| Formula | Space group | Theory | Shear modulus G [GPa] | E [GPa] | Poisson's ratio | Density ρ [g/cm³] | Bulk modulus [GPa] | Universal anisotropic index |
|---|---|---|---|---|---|---|---|---|
| orthorhombic CaAgGa2 | Cmcm | DFT-r2SCAN | 40.5 | 101 | 0.24 | 5.97 | 64.5 | 0.18 |
| tetragonal SrMg2InSi | I4mm | DFT-r2SCAN | 36.5 | 87.1 | 0.19 | 3.69 | 47.1 | 0.14 |
| orthorhombic Sr3Au4 | Immm | DFT-r2SCAN | 18.9 | 50.1 | 0.33 | 8.88 | 47.2 | 0.51 |
| orthorhombic Sr2CuGa3 | Fmmm | DFT-r2SCAN | 27.2 | 68.3 | 0.26 | 5.02 | 44.6 | 0.51 |
| CaCePa2O8 | I-4m2 | DFT-r2SCAN | 77.1 | 205 | 0.33 | 8.16 | 196 | 1.2 |
| CuInTiSe3 | Cmcm | DFT-r2SCAN | 22.9 | 57.4 | 0.25 | 5.93 | 35.6 | 1.7 |
| tetragonal Hf2FeCoRh2Al2 | P-4m2 | DFT-r2SCAN | 105 | 266 | 0.27 | 10.5 | 191 | 0.04 |
| CaMg2SbN | P4/mmm | DFT-r2SCAN | 61.7 | 146 | 0.18 | 4.02 | 75.3 | 0.44 |
| hexagonal ordered LaTe0.25S0.75 | P6_3/mmc | r2SCAN+rVV10 | 39.8 | 102 | 0.28 | 5.93 | 78.6 | 0.79 |
| orthorhombic VMo11 | Immm | DFT-r2SCAN | 123 | 321 | 0.30 | 9.92 | 267 | 0.29 |
| Re2O4Cl5 | P1 | r2SCAN+rVV10 | 6.7 | 17.2 | 0.28 | 4.28 | 12.5 | 1.1 |
| tetragonal BaC4O4 | I4/mcm | DFT-r2SCAN | 19.6 | 52.4 | 0.34 | 3.29 | 51.1 | 0.82 |
| tetragonal CaMgS2 | P4/mmm | DFT-r2SCAN | 47.6 | 116 | 0.22 | 2.59 | 68.3 | 0.08 |
| monoclinic C2H10N2O12S4Zn3 | C2/c | r2SCAN+rVV10 | 13.2 | 34.2 | 0.29 | 2.78 | 26.1 | 0.81 |
| orthorhombic Ti2Si | Pnma | DFT-r2SCAN | 80.7 | 204 | 0.26 | 4.50 | 140 | 0.58 |
| tetragonal W4Ir5Ga | P4/mmm | DFT-r2SCAN | 178 | 453 | 0.27 | 20 | 329 | 0.50 |
| perovskite LaTiO3 | Pnma | r2SCAN+U | 65.5 | 174 | 0.33 | 6.18 | 165 | 0.56 |
| hexagonal Y3Mg3Cu2Zn | P-62m | DFT-r2SCAN | 26.2 | 68.8 | 0.31 | 4.51 | 61.3 | 1.5 |
| La3SbAsO | P21/m | r2SCAN+rVV10 | 33.9 | 84.6 | 0.25 | 5.84 | 55.4 | 0.69 |
| NiNb2O6 | C2/m | r2SCAN+U | 89.1 | 231 | 0.29 | 5.55 | 180 | 1.5 |
| GaSbO3 | Cc | DFT-r2SCAN | 39.2 | 90.0 | 0.15 | 5.37 | 31.8 | 1.4 |
| tetragonal HoZnSn2 | P4/nmm | DFT-r2SCAN | 35.2 | 90.3 | 0.28 | 8.50 | 68.3 | 0.32 |
| orthorhombic Sc6Zn5Sn | Cmmm | DFT-r2SCAN | 43.2 | 110 | 0.27 | 5.17 | 80.9 | 2.3 |
| orthorhombic La3InTe6 | Cmc2_1 | r2SCAN+rVV10 | 17.8 | 46.3 | 0.30 | 5.88 | 39.1 | 0.19 |
| monoclinic KTl5Br6 | C2/m | r2SCAN+rVV10 | 6.9 | 18.7 | 0.35 | 5.95 | 21.2 | 9.9 |
| hexagonal Zr6PtAl2 | P-62m | DFT-r2SCAN | 56.7 | 146 | 0.29 | 7.00 | 114 | 0.01 |
| cubic NdRh3C | Pm-3m | DFT-r2SCAN | 70.7 | 190 | 0.34 | 10.4 | 202 | 0.00 |
| monoclinic ZrTi2Ni2Pd2As4 | Pm | DFT-r2SCAN | 63.1 | 165 | 0.31 | 7.65 | 141 | 0.14 |
| cubic Ba2ZnReO6 | Fm-3m | DFT-r2SCAN | 54.5 | 145 | 0.33 | 7.77 | 145 | 0.24 |
| tetragonal Ba2Pt5P | I4mm | DFT-r2SCAN | 40.3 | 108 | 0.34 | 11.9 | 114 | 0.14 |
| tetragonal Sc2CoGa | P4/mmm | DFT-r2SCAN | 62.3 | 153 | 0.23 | 5.25 | 92.6 | 0.35 |
| orthorhombic La3RuTe | Pnma | r2SCAN+rVV10 | 21.3 | 54.8 | 0.28 | 7.11 | 41.9 | 0.64 |